{"formula": "TiTaC2", "sg": "R-3m", "case": "F substituting for C, 1 in 14", "xc": "BLYP", "remark": "doubtful: it includes the strain energy of another functional's geometry", "ΔE_sub [eV]": -2.20}